Relaxed structures from a DFT study of a regular Hf atom (as a self-trapping site) near the interface of HfO2/SiO2 on Si0.75Ge0.25(001) strained to Si

They can include metastable forms and reference structures, such as a clean host or a free molecule. Learned potentials proposed many of the starting structures, and made any amorphous part.

A periodic cell (Ge44H8Hf66O260Si200, charge -1, net moment 1 μB), relaxed in HSE06:
578
Lattice="10.8885 10.8885 0 -10.8885 10.8885 0 1.0626 -0.3853 38.1647" pbc="T T T"
O -8.041 13.642 0.112
O 2.848 13.643 0.114
O -2.566 8.127 0.158
Si -1.407 9.264 0.209
Si -6.841 14.741 0.238
Si 4.048 14.742 0.239
O -2.567 19.015 0.158
Si -1.408 20.152 0.21
Si 1.6 1.738 0.342
Si 2.003 7.058 0.294
Si -6.815 9.385 0.293
Si 4.074 9.387 0.294
Si 1.599 12.628 0.344
Si 2.002 17.946 0.294
Si -3.679 6.979 0.411
Si -3.68 17.867 0.412
Si -1.75 3.558 0.505
Si -3.392 12.681 0.505
Si 7.497 12.681 0.503
Si -1.751 14.447 0.506
Si 0.252 8.134 1.509
Si 0.251 19.022 1.509
Si 3.063 5.499 1.644
Ge -5.297 8.177 1.642
Ge 5.591 8.178 1.643
Ge -8.058 10.938 1.558
Si -2.376 10.929 1.645
Ge 2.83 10.939 1.558
Si 8.511 10.929 1.645
Si -5.211 13.658 1.628
Si 5.678 13.658 1.627
Si 3.063 16.388 1.644
Ge -2.583 5.38 1.744
Ge -2.584 16.269 1.745
Ge 0.066 2.749 1.775
Ge 0.065 13.638 1.777
Si -6.59 12.253 2.945
Si 4.299 12.254 2.945
Ge 1.553 4.208 3.003
Si -1.071 6.779 2.959
Si -9.37 9.517 2.979
Si 1.519 9.518 2.978
Ge -3.871 9.608 2.981
Ge 7.018 9.609 2.981
Ge 1.552 15.097 3.005
Si -1.072 17.668 2.96
Si -3.975 4.089 3.144
Si -6.555 6.797 3.112
Si 4.333 6.797 3.112
Si -3.975 14.978 3.146
Si -1.123 1.284 3.179
Si -1.123 12.172 3.18
Ge -2.481 8.147 4.347
Ge -2.481 19.036 4.348
Si -2.543 2.708 4.428
Si 0.196 5.5 4.442
Si -7.977 8.194 4.373
Si 2.911 8.194 4.373
Si -5.277 10.924 4.384
Si 5.611 10.925 4.383
Ge -7.956 13.616 4.358
Si -2.544 13.596 4.43
Ge 2.933 13.616 4.358
Si 0.196 16.39 4.443
Si -5.242 5.468 4.52
Si -10.631 10.836 4.476
Si 0.258 10.836 4.476
Si -5.243 16.357 4.521
Si -1.158 4.088 5.781
Si 4.256 4.097 5.784
Si -3.847 6.823 5.823
Si 1.565 6.847 5.752
Si 7.041 6.824 5.824
Si -6.606 9.542 5.77
Si -1.146 9.509 5.773
Si 4.283 9.542 5.769
Si -9.301 12.249 5.804
Si 1.589 12.249 5.804
Si -3.914 12.251 5.754
Si 6.976 12.251 5.753
Si -1.158 14.977 5.782
Si 4.257 14.986 5.784
Si 1.565 17.737 5.753
Si -1.146 20.398 5.773
Ge -2.533 10.881 7.133
Ge 8.355 10.882 7.133
Ge -5.278 13.601 7.146
Ge 5.612 13.601 7.145
Si 0.208 2.725 7.159
Si -2.483 5.463 7.173
Ge 2.901 5.472 7.16
Ge 0.182 8.14 7.172
Si -5.232 8.188 7.164
Si 5.657 8.189 7.165
Si -7.926 10.924 7.168
Si 2.964 10.924 7.167
Si 0.209 13.614 7.159
Si -2.483 16.353 7.174
Ge 2.903 16.361 7.159
Ge 0.181 19.03 7.173
Si -1.153 1.361 8.519
Ge -3.894 4.113 8.543
Si 1.538 4.097 8.547
Si -6.57 6.809 8.537
Si 4.317 6.809 8.536
Ge -9.323 9.563 8.544
Ge 1.568 9.561 8.542
Si -1.152 12.249 8.517
Ge -3.894 15.002 8.543
Si 1.54 14.986 8.546
Si -1.166 6.788 8.595
Si -3.882 9.528 8.558
Si 7.007 9.528 8.559
Si -6.6 12.252 8.584
Si 4.293 12.251 8.583
Si -1.167 17.68 8.597
Si 2.942 2.786 9.899
Si -5.262 5.462 9.944
Si 5.625 5.464 9.943
Si -2.531 8.172 9.937
Si 8.357 8.175 9.941
Si -5.201 10.909 9.93
Si 0.144 10.884 9.906
Si 5.689 10.907 9.933
Si 11.03 10.885 9.909
Ge -2.529 13.577 9.945
Ge 8.356 13.576 9.948
Si 2.948 13.675 9.895
Si 0.204 16.327 9.947
Si 0.203 5.436 9.95
Ge -7.924 8.165 9.95
Ge 2.964 8.164 9.95
Si 1.545 1.389 11.126
Si 1.554 12.274 11.118
Si -1.192 4.103 11.283
Si -3.907 6.821 11.278
Si 1.56 6.797 11.322
Si 6.98 6.821 11.279
Si -1.196 9.533 11.34
Si 4.376 9.546 11.282
Si 9.691 9.537 11.348
Si -6.515 9.551 11.28
Si -1.187 14.992 11.278
Si 1.561 17.685 11.321
Si 4.303 4.107 11.352
Si -3.891 12.223 11.391
Si 6.998 12.222 11.397
Si 4.306 14.994 11.354
Ge 0.16 2.645 12.543
Ge -7.935 10.985 12.497
Ge 2.956 10.981 12.495
Ge 0.176 13.537 12.531
Ge -2.569 5.461 12.69
Si 2.974 5.528 12.702
Ge -5.203 8.183 12.742
Si 0.201 8.168 12.672
Ge 5.683 8.178 12.749
Ge -2.565 16.349 12.685
Si 2.976 16.416 12.7
Si 0.204 19.058 12.672
Si -2.554 10.851 12.785
Si 8.332 10.852 12.799
Si -5.231 13.616 12.756
Si 5.656 13.611 12.762
Ge 1.555 4.068 13.872
Si -9.247 9.583 13.863
Si 1.642 9.579 13.859
Ge 1.567 14.95 13.875
Si -1.116 12.19 14.037
Si -1.155 6.838 14.065
Si -6.608 12.217 14.06
Si 4.281 12.206 14.065
Si 9.76 12.192 14.065
Si -1.151 17.723 14.059
Si -6.654 6.911 14.178
Si 4.233 6.904 14.187
Si -3.911 14.98 14.159
Si 6.973 14.979 14.164
Ge -3.851 9.513 14.337
Ge 7.033 9.508 14.347
Si 2.629 2.495 15.219
Si 0.012 5.197 15.22
Si 2.634 13.373 15.228
Si 0.018 16.082 15.211
Si 0.545 0.163 15.289
Si -2.193 2.948 15.329
Si -7.624 8.775 15.335
Si 3.249 8.763 15.344
Si 0.541 11.049 15.278
Si -2.179 13.829 15.298
Si -5.829 10.421 15.374
Si 5.051 10.409 15.387
Si 5.839 5.749 15.456
Si -5.057 5.753 15.451
Si -2.64 7.819 15.621
Si 8.258 7.814 15.62
O 1.558 1.369 15.712
O 1.554 12.252 15.714
O -1.087 4.088 15.772
O -1.08 14.968 15.758
O -3.829 6.739 15.874
O 7.071 6.733 15.875
H 0.776 5.804 16.328
H 0.785 16.691 16.316
O 3.042 3.296 16.564
O -2.693 13.033 16.628
O 3.058 14.157 16.578
O 0.29 10.23 16.676
O 8.17 13.072 16.672
O 0.314 21.123 16.693
O 2.461 8.645 16.805
H -5.587 10.846 16.782
H 5.292 10.841 16.792
O 2.506 19.561 16.813
O 5.123 5.407 16.877
O 5.106 16.3 16.867
O -1.994 8.065 17.109
O -1.966 18.944 17.101
Si 1.265 9.362 17.663
Si 1.292 20.247 17.668
O -4.435 14.374 17.941
O 6.475 14.45 18.018
Si 2.578 3.37 18.111
Si -3.037 13.572 18.117
Si 2.579 14.254 18.121
O -0.839 16.773 18.12
O 1.067 3.989 18.235
O -0.845 5.916 18.157
Si 7.855 13.614 18.17
O 1.059 14.856 18.212
Si -5.566 15.485 18.255
Si 5.308 15.536 18.272
Si -1.068 18.359 18.332
O 0.367 19.102 18.327
Si -1.107 7.5 18.357
O 0.321 8.254 18.36
O -1.665 3.488 18.629
O -1.686 14.352 18.598
O -8.248 12.776 18.715
O 3.831 4.181 18.768
Si -0.388 4.497 18.813
O -8.947 10.258 18.842
O 1.946 10.273 18.805
O 2.64 12.79 18.763
O 3.821 15.093 18.773
Si -0.4 15.354 18.787
O -3.444 12.381 19.102
O 7.449 12.438 19.166
O -4.954 5.563 19.448
O 5.993 5.439 19.453
Si -8.853 11.645 19.68
Si 2.007 11.637 19.684
O -1.894 7.744 19.775
O -1.812 18.597 19.766
O 0.535 1.266 20.047
O 0.487 12.118 20.016
O -4.27 10.082 20.124
O 6.624 10.16 20.22
O -0.181 4.728 20.383
Si -3.401 11.438 20.404
O -0.198 15.583 20.355
Si 7.498 11.486 20.47
O -1.818 11.129 20.617
O 9.094 11.182 20.644
Si -4.519 5.199 20.97
O -7.984 11.489 21.022
O 2.822 11.46 21.045
Si -4.521 15.966 20.987
Si -0.516 1.047 21.231
O -3.078 4.541 21.241
Hf 5.951 8.613 21.245
Si -0.543 11.895 21.216
O -3.072 15.343 21.277
Si -1.695 7.998 21.371
Si -1.691 18.83 21.368
Hf -4.906 8.805 21.467
O -5.644 14.953 21.601
O 5.259 15.079 21.608
O 6.3 6.535 21.695
O -4.514 6.677 21.656
O -0.5 8.925 21.715
O 3.318 5.795 21.839
O -3.869 12.117 21.781
O 7.054 12.187 21.844
O 3.225 16.668 21.821
O -0.587 19.84 21.805
Hf -1.194 4.479 21.998
O -6.756 8.243 22.006
Hf -1.176 15.332 21.993
O -0.857 2.432 22.075
O 7.799 8.43 22.089
O -0.87 13.287 22.051
O -1.589 6.586 22.222
O 4.172 8.303 22.158
O -3.033 8.581 22.191
O -1.548 17.426 22.227
O 2.798 3.179 22.338
O 1.583 7.718 22.313
O 2.851 14.048 22.347
O 1.538 18.623 22.293
Si 3.874 4.367 22.369
Si 3.867 15.284 22.371
O 0.149 0.295 22.501
O 0.092 11.146 22.501
Si 2.997 18.101 22.517
Si 3.036 7.204 22.568
O -5.485 10.265 22.743
O 4.953 10.696 22.825
Hf -7.791 11.943 22.939
Hf 3.203 11.901 22.938
O 0.373 4.826 23.317
Hf 0.683 9.237 23.292
O 0.386 15.682 23.309
Hf 0.672 20.137 23.289
O -8.311 9.979 23.438
Hf -3.317 6.666 23.489
O 2.516 9.982 23.542
Hf -3.337 17.522 23.467
Hf -4.327 11.753 23.681
Hf 6.44 11.819 23.684
O -6.03 12.826 23.736
O 1.56 1.834 23.901
O 1.571 12.705 23.9
O 4.869 13.061 23.861
O 3.831 4.586 24.023
O -4.434 5.049 23.983
O 3.798 15.564 24.014
O -4.428 15.88 24.003
Hf -0.487 1.564 24.124
O -2.052 4.895 24.107
Hf -0.446 12.43 24.107
O -2.042 15.745 24.106
O 3.344 7.181 24.225
O -5.023 7.64 24.192
Hf 4.488 9.228 24.207
O -2.499 12.875 24.159
O 8.393 12.931 24.192
O 3.329 18.147 24.193
Hf 1.824 3.845 24.346
O 5.887 7.577 24.259
Hf -6.469 9.222 24.293
Hf 1.839 14.697 24.33
O 0.561 7.826 24.821
O 0.553 18.728 24.814
Hf -0.471 6.041 24.905
O 6.272 10.15 24.945
O -0.279 10.613 24.904
O 10.62 10.625 24.897
Hf -0.476 16.918 24.875
O -2.175 18.323 24.931
O -2.168 7.459 24.952
O -4.683 10.172 25.057
Hf 5.027 16.842 25.144
Hf 5.036 5.918 25.162
O -7.195 11.223 25.236
Hf -3.389 14.498 25.183
Hf 7.481 14.521 25.166
O 3.731 11.304 25.277
O 0.096 3.086 25.429
O 0.089 13.97 25.428
O 1.367 5.494 25.628
O 1.357 16.389 25.614
O -4.332 12.575 25.686
O 6.554 12.563 25.729
Hf -6.367 13.092 25.864
Hf 4.52 13.137 25.941
O 2.696 3.013 26.063
O 3.697 8.81 26.125
O 2.682 13.934 26.081
O -5.313 14.897 26.121
O 5.585 14.953 26.106
Hf 2.165 7.341 26.151
O -7.192 8.784 26.193
Hf 2.134 18.212 26.159
O -4.204 6.298 26.496
O 6.691 6.266 26.513
O 3.75 6.042 26.682
O -2.291 9.772 26.697
O 8.591 9.762 26.674
O 3.738 16.935 26.666
O -1.124 5.995 26.775
O -1.121 16.891 26.759
Hf -2.599 7.588 26.949
Hf 8.285 7.581 26.923
Hf -0.364 10.435 26.947
Hf 10.507 10.426 26.943
Hf -4.07 10.65 26.913
Hf 6.808 10.665 26.853
O 1.442 0.778 27.026
O 1.271 9.125 27.029
Hf 3.021 10.482 27.038
O 1.442 11.671 27.026
O 1.266 20.015 27.031
O -2.916 3.755 27.069
Hf -7.883 10.48 27.074
O -2.915 14.642 27.087
O -0.97 1.456 27.197
O -0.974 12.348 27.215
Hf 0.922 2.717 27.321
Hf 0.915 13.607 27.308
O -6.215 11.805 27.513
O 4.703 11.757 27.549
O -4.401 8.833 27.727
O 6.459 8.855 27.703
Hf -4.401 4.911 28.041
Hf -4.39 15.81 28.07
O 1.938 6.914 28.224
O -0.922 7.929 28.189
O 1.917 17.788 28.225
O -0.925 18.827 28.172
O -3.645 12.032 28.346
O 7.263 11.992 28.34
O -0.522 3.909 28.369
O -0.519 14.805 28.37
O 2.223 3.799 28.485
Hf -2.029 13.389 28.544
Hf 8.848 13.378 28.526
O 2.213 14.68 28.494
O 4.894 14.524 28.586
Hf 3.351 16.359 28.639
Hf 3.366 5.484 28.652
O -2.881 6.166 28.712
O -5.999 14.578 28.657
O -2.871 17.061 28.717
Hf -0.95 5.856 28.906
Hf -0.943 16.753 28.891
O -5.692 6.384 29.006
O 5.205 6.41 29.015
O -8.132 9.712 29.035
O 2.781 9.707 29.018
O -0.274 10.323 29.036
O 10.609 10.332 29.03
Hf 0.832 8.508 29.126
Hf 0.816 19.402 29.13
Hf 5.587 12.725 29.359
Hf -5.309 12.774 29.36
O 0.918 1.869 29.527
Hf -5.136 8.324 29.545
Hf 5.752 8.357 29.536
O 0.906 12.756 29.54
O -3.607 14.348 29.581
O 7.275 14.336 29.564
O -5.503 10.475 29.809
O 5.394 10.497 29.861
O -7.17 12.393 30.069
O 3.712 12.391 30.068
O 0.169 6.936 30.274
O 0.159 17.828 30.272
Hf 2.353 2.977 30.357
O -1.639 12.749 30.437
O 9.254 12.757 30.423
Hf 2.349 13.856 30.362
O 2.883 5.112 30.542
O -3.525 8.216 30.533
O 7.364 8.232 30.523
O 2.9 15.996 30.537
Hf -7.294 10.361 30.681
Hf 3.576 10.36 30.681
Hf -0.007 11.37 30.741
Hf 10.88 11.377 30.736
O -1.359 4.639 30.928
O -1.359 15.522 30.929
O 0.922 9.354 31.04
O 0.894 20.245 31.043
O -6.486 8.475 31.06
O 4.396 8.477 31.055
O -5.04 13.368 31.415
O 5.843 13.374 31.411
Hf 7.912 14.12 31.544
Hf -2.968 14.117 31.559
O 1.937 0.837 31.769
O 1.059 3.683 31.824
O 1.937 11.727 31.776
O 1.061 14.578 31.827
Si -0.312 4.486 32.134
Si -3.18 8.408 32.095
Si 7.703 8.412 32.087
Si -0.312 15.376 32.135
O 3.507 3.387 32.222
O -3.82 4.915 32.246
O 3.503 14.274 32.228
Hf 0.271 7.859 32.286
O -3.819 15.801 32.253
Hf 0.26 18.748 32.289
O 2.39 7.21 32.425
O -1.72 7.851 32.351
O -1.012 10.973 32.443
O 9.874 10.983 32.437
O 2.389 18.1 32.422
O -1.728 18.738 32.351
O -3.43 9.95 32.485
O 7.458 9.952 32.486
Hf 2.508 5.184 32.611
Hf 2.508 16.072 32.607
Si -6.067 13.482 32.676
Si 4.822 13.483 32.676
O 0.346 5.806 32.776
O -3.072 12.591 32.812
O 7.814 12.597 32.8
O 0.342 16.697 32.777
O -4.379 7.586 32.917
O 6.503 7.587 32.906
O -7.675 9.836 32.867
O 3.213 9.836 32.874
O 4.73 5.949 33.105
Hf -6.838 7.947 33.116
Hf 4.055 7.95 33.109
Si -2.479 11.129 33.089
Si 8.407 11.135 33.084
O -6.649 12.009 33.058
O 4.242 12.012 33.066
O 4.732 16.839 33.107
Si -4.51 5.937 33.249
Si 6.376 5.939 33.247
Si -8.152 11.356 33.153
Si 2.74 11.357 33.159
O -1.104 3.574 33.252
O -1.106 14.462 33.252
O -5.467 14.193 34.018
O 5.421 14.198 34.017
O 0.296 8.701 34.092
O 0.292 19.591 34.094
O 1.915 0.774 34.473
O 1.916 11.665 34.477
O 2.439 5.192 34.578
O 2.438 16.082 34.574
O -3.699 5.837 34.664
O -2.625 10.94 34.714
O 8.263 10.949 34.709
O -3.705 16.735 34.665
Si -0.901 3.421 34.903
Si -0.903 14.308 34.904
O 3.424 7.603 34.977
O 3.418 18.493 34.98
O 0.623 2.872 35.257
O 0.622 13.764 35.258
O -1.623 7.448 35.414
O -2.085 13.37 35.444
O 8.802 13.375 35.443
O -1.268 15.781 35.449
O -1.626 18.337 35.416
O 3.485 2.517 35.51
O -1.26 4.893 35.452
Si -0.127 8.122 35.522
O 3.484 13.411 35.512
Si -5.78 13.664 35.539
Si 5.108 13.669 35.539
Si -0.131 19.01 35.524
Si 1.955 1.94 35.603
Si -2.402 6.047 35.624
Si 2.448 6.443 35.592
Si 1.955 12.833 35.605
Si -2.407 16.937 35.625
Si 2.443 17.33 35.593
Si -3.081 12.113 35.721
Si 7.806 12.118 35.72
O -4.691 12.444 35.67
O 6.197 12.448 35.67
O 0.944 6.973 35.889
O 0.939 17.858 35.887
O -0.077 9.189 36.781
O -5.448 14.649 36.801
O 5.44 14.653 36.802
O -0.077 20.077 36.783
O 1.869 1.237 37.06
O 2.85 5.867 37.066
O -3.024 5.982 37.123
O 1.867 12.13 37.062
O 2.845 16.754 37.066
O -3.027 16.871 37.124
O -2.781 11.65 37.231
O 8.108 11.651 37.229
H -5.102 9.576 37.252
H 5.787 9.578 37.254
H -0.191 3.616 37.356
H -0.194 14.506 37.357
O -6.866 7.905 37.988
O 4.023 7.908 37.99
